formula	space group	case	functional	remark	maximum local spin moment [Bohr magnetons]
NiHfGe	F-43m	fixed TiNiGe cell	vdW-DF2	-	0.000
TiBr<sub>2</sub>	Fm-3m	-	DFT-LDA	-	1.414
VCoSn	F-43m	on the lattice of NbCoSn	LDA (VWN)	-	0.000
Ni<sub>2</sub>Hf	Fd-3m	fixed HfW<sub>2</sub> cell	TPSS	-	0.000
KVF3	Pm-3m	on the lattice of KMgF3	r2SCAN meta-GGA	-	2.684
LuNiSb	F-43m	on the lattice of TiNiSb	AM05	-	0.000
AlVN<sub>2</sub>	P-4m2	-	DFT (PBEsol)	doubtful	1.054
TiVCN	P3m1	-	HSE03	-	0.743
TiF<sub>2</sub>	Fm-3m	-	r2SCAN+rVV10	-	1.765
NiTiGe	F-43m	fixed TiNiSn cell	DFT (PBE)	-	0.000
BiNiSc	F-43m	fixed YNiBi cell	MS2	-	0.000
Zn<sub>2</sub>CuO<sub>3</sub>	I4/mmm	-	DFT-LDA	-	0.000
WCuAgTi	P4mm	-	r2SCAN meta-GGA	doubtful	0.609
RuCuAg<sub>2</sub>	P3m1	fixed Ag<sub>2</sub>CuAl cell	DFT (PBEsol)	doubtful	0.442
FeMg<sub>2</sub>Br<sub>6</sub>	Fm-3m	-	HSE06 hybrid DFT	-	3.974
CrPb2	P6222	-	HSEsol	-	4.258
TiCl<sub>2</sub>	Fm-3m	-	DFT (PBE)	-	1.684
VSe	P63/mmc	-	HSE03	not the ground state	2.459
CuK<sub>2</sub>Br<sub>4</sub>	P4/mmm	fixed K<sub>2</sub>PdBr<sub>4</sub> cell	DFT-LDA	-	0.000